DFT results

Task: estimate the r²SCAN ΔSCF on r²SCAN+rVV10 geometries result for an F atom (in a molecule with no bond to the surface; bonded to Br) of intact adsorbed BrF3 on (101) face of alpha-cristobalite SiO2 carrying 4.9 hydroxyls per square nanometre as single silanols (θ = 0.61 nm⁻²) (remark: not checked against measurements; less sure, as electrons probably drifted into a level that the hole pulls down).
Answer: F 1s BE relative to that of F bound to Br in BrF3 vapor (1.74 Å from the adjacent heavy atom) -1.73 eV and final-state (screening) part of the F 1s shift (relative to F bonded to Br in gaseous BrF3, 1.74 Å from its heavy neighbour) -1.29 eV